Simulation summary

compound & symmetry & case & method & energy of cleavage [J m-2] \\
\hline
monoclinic HfZrSe$_3$Te & C2/m & isolated sheet, 1-layer slab & PET-OMat-S+D3(BJ) (machine-learned potential) & 0.42 \\
orthorhombic MoSSe & Pmma & isolated sheet, 2L & PET-OMat-S+D3(BJ) (machine-learned potential) & 0.55 \\
monoclinic VTeI & P2$_1$/m & isolated sheet, 2L & HSE06+D3 & 0.24 \\
trigonal InSbSSe$_2$ & P3m1 & isolated sheet, 1-layer slab & PET-OMat-S+D3(BJ) (machine-learned potential) & 0.37 \\